Crystal, Space group, Case, Functional, Result
orthorhombic Au3In5Sn, #44, "(010) slab, t_film = 13.9 Å", r2SCAN+SOC, calculated Eg 0.0 eV
orthorhombic In3GeO6, #36, "substitutional aluminum impurity at the indium site (5-fold site), 1/12 substitution", r2SCAN+SOC, electronic DOS in a window of about ±0.4 eV centered on the Fermi energy 0.107 states/eV per atom
orthorhombic SrS3, #41, "(100) slab, t_film = 10.1 Å", HSE06, calculated min. direct gap 2.093 eV
A15 Nb3In, -, -, HSE12, electronic DOS in a window of about ±0.4 eV centered on the Fermi energy 0.960 states/eV per atom